First-principles data

compound, symmetry, system, method, remark, energy of substitution [eV]
HfWN2, P-6m2, "Cl_N, 1 out of 18", vdW-DF2, doubtful: it includes the strain energy of another functional's geometry, 4.72
ThSbTe, P4/nmm, "Y_Th, 1 out of 8", DFT (PBEsol), -, -0.52
SrSi2, P4132, "Ge substituting for Si, 1 in 16", DFT (PBEsol), -, -0.07
P, -, "O_P in a sheet, biaxially strained in plane by +0.8%, doped at 1 in 32", vdW-DF-C09, doubtful: it includes the strain energy of another functional's geometry, -0.43